First-principles data

Within HSEsol, PbCuF6 (P-1) is found to have a total magnetic moment per atom of 0.12 μ_B/atom.